ZnRuSbO₆ in P4₂nm, #102 (temperature: 300 K) was studied in r2SCAN, where its median free path (heat carriers) equals 57 nm, its median speed (heat carriers) equals 3.5 km/s and its median lifetime (heat carriers) equals 14 ps.
Mg3ZnO4 in P4/mmm (at 600 K) was studied in r2SCAN, where its median free path (heat carriers) equals 27 nm, its median speed (heat carriers) equals 4.9 km/s and its median lifetime (heat carriers) equals 4.3 ps.
BaSeS₃ in Pnma, #62 (temperature: 300 K) was studied in r2SCAN+rVV10, where its median free path (heat carriers) equals 18 nm, its median speed (heat carriers) equals 2.0 km/s and its median lifetime (heat carriers) equals 8.0 ps.
LiGdP₄O₁₂ in C2/c, #15 (temperature: 300 K) was studied in r2SCAN, where its median free path (heat carriers) equals 33 nm, its median speed (heat carriers) equals 2.9 km/s and its median lifetime (heat carriers) equals 9.1 ps.